First-principles data

With r2SCAN, we obtain for HfCo3B2 [P6/mmm] a shear modulus of 176 GPa and a Young's modulus of 435 GPa. Calculations on CsInS2 [R-3m] with r²SCAN+rVV10 yield a net moment of 0.00 μB per atom. Calculations on KZnSb [P6_3/mmc] with r2SCAN yield a density of 4.02 g/cm³ and an energy above competing phases of -106 meV/atom. With r2SCAN, we obtain for Y4Ir3 [I-43d] a net moment of 0.00 μB per atom. Calculations on L-antimony(III) oxide fluoride [Pnma] with r²SCAN+rVV10 yield an energy of formation of -1.94 eV per atom. With r2SCAN, we obtain for K2PdI2Br4 [Imm2] a density of 4.15 g/cm³, an energy above competing phases of 34 meV/atom and a cohesive energy of 2.53 eV/atom. Calculations on La2Bi4O6Te3 [C2/m] with r²SCAN+rVV10 yield a density of 8.52 g/cm³, an energy above competing phases of 28 meV/atom and a cohesive energy of 4.67 eV/atom. With r²SCAN+U+rVV10, we obtain for VReBr6 [Pnnm] a density of 5.29 g/cm³ and an energy above competing phases of 14 meV/atom. Calculations on VNi3Sb4 [P6_3/mmc] with r2SCAN yield an energy of formation of -0.21 eV per atom. With r2SCAN, we obtain for BaAu2Si2 [I4/mmm] a volume of 21.3 Å³ per atom. Calculations on TiMnSn4 [P6_222] with r2SCAN yield a density of 7.33 g/cm³, an energy above competing phases of 36 meV/atom, a cohesive energy of 3.60 eV/atom and a states at Fermi level of 0.43 per eV per atom. With r2SCAN, we obtain for Na3AgC4 [R-3m] a net moment of 0.00 μB per atom. Calculations on Cu2TiCl6 [R-3] with HSE06 yield a net moment of 0.00 μB per atom. Calculations on RbLi3TiO4 [P-1] with evGW0 from r²SCAN yield a least direct gap by evGW0 of 7.38 eV. With PBE, we obtain for AlB4O6N [F-43m] a net moment of 0.00 μB per atom. With r²SCAN+rVV10, we obtain for PbSbO2I [I4mm] an energy of formation of -1.19 eV per atom. With HSE06, we obtain for ScRhS3 [C2/m] a calculated least direct gap of 2.14 eV. Calculations on MnCrCl4 [Fdd2] (element: Cr) with r²SCAN+U+V yield a mean U by linear response in r2SCAN of 5.35 eV and a mean V to the ligands by linear response in r2SCAN of 0.19 eV. Calculations on CdFeO3 [Pnma] with r2SCAN yield an energy of formation of -1.34 eV per atom. With r²SCAN+U, we obtain for Cr3O4(OH)2 [Cm] an energy of formation of -1.94 eV per atom. Calculations on OsV2O6 [P4_2/mnm] with r²SCAN+U yield a density of 6.93 g/cm³ and a states at Fermi level of 0.128 per eV per atom. Calculations on Sb3AsTe3 [R3m] with r²SCAN+rVV10 yield an energy of formation of -0.03 eV per atom. With r2SCAN, we obtain for Li6GeS [I4_1/amd] a volume of 14.1 Å³ per atom. Calculations on chromium(III) tantalate [I4_1md] with PBE yield a volume of 11.1 Å³ per atom. With r²SCAN+rVV10, we obtain for AgFeCl3 [Cc] a volume of 20.6 Å³ per atom. Calculations on Cs2AgCl4 [P4/mmm] with HSEsol yield an energy of formation of -1.44 eV per atom. Calculations on NaTc2As2 [I4/mmm] with r2SCAN yield a volume of 20.1 Å³ per atom. Calculations on GaSeBr [P3m1] with r²SCAN+rVV10 yield an energy of formation of -0.82 eV per atom. With r2SCAN, we obtain for TaMo2N2 [P6_3/mmc] a volume of 11.5 Å³ per atom. With r2SCAN, we obtain for TaMnCo2B6 [Amm2] a volume of 8.3 Å³ per atom. Calculations on CuMgNi3O5 [C2/m] with r2SCAN yield a calculated band gap of 0.95 eV. Calculations on L12 ScIr3 [Pm-3m] with r2SCAN yield a net moment of 0.00 μB per atom.